DFT results

Within PBEsol, In substituting for Mg in Mg2Fe3P (magnesium iron phosphide) (R-3m) (6.25% In) (remark: not the ground state) is found to have an a-axis lattice constant of 4.902 Å, a lattice constant c of 11.06 Å, an average bond length at the dopant site (16 nearest neighbors) of 2.854 Å and a volumetric strain based on volume per atom of 0.416 %.
A neutral S vacancy (3-fold site) in InAlS2 (Pnma) (32-atom cell, from the pure elements) was studied in r²SCAN+rVV10, where its defect formation enthalpy ΔHf equals 4.1 eV.
Within PBEsol, Re substituting for Ge in double perovskite MgLa2GeO6 (1 in 4) is found to have a M_tot per cell of 3 Bohr magnetons.
The neutral Hg vacancy (site 1 of 3) in pinchite (Hg5O4Cl2) (44-atom cell, from the pure elements) was studied in PBEsol (remark: doubtful), where its defect formation enthalpy ΔHf equals 3.0 eV.